DFT results

## monoclinic Y8CoCu3S4 in #8
r²SCAN results
mean Cu–neighbor distance (2 nearest neighbors): 2.579 angstrom
mean Co–neighbor distance (2 nearest neighbors): 2.552 angstrom

## trigonal CsYCdBr6 in #149
vdW-DF-cx results
remark: doubtful
hole conductivity effective mass (directional harmonic mean): 4.772 m_0

## orthorhombic In5GaP5Sb in #25, neutral v_In (site 5 of 5), 24 atoms per supercell
r²SCAN+D3(BJ)-ATM results
remark: doubtful: the moment doesn't fit the electron count, so bands are partly filled on this k-mesh
computed ε(lowest unoccupied) − ε(highest occupied): 0.000 eV

## tetragonal CaGa2SiN4 in #121
HSE06 results
electron band mass: 0.25 m_0

## tetragonal Mn2CoNi in #119, (100) facet, 7.0 Å thick
PBEsol results
remark: doubtful
surface formation energy: 3.15 J/m2

## full-Heusler MnCu2In, (110) facet, 6.5 Å thick
PBEsol results
magnetic moment: 0.96 Bohr magnetons per atom

## hexagonal PbSe (lead monoselenide) in #194, (10-10) facet, 14.6 Å thick
HSE06 results
electron affinity χ: 4.19 eV
measured: PbSe (Fm-3m): electron affinity 4.2 eV

## monoclinic InSbSe in #8, free-standing 2D crystal, 2-layer-thick film
HSE06+D3 results
computed electronic band gap: 1.57 eV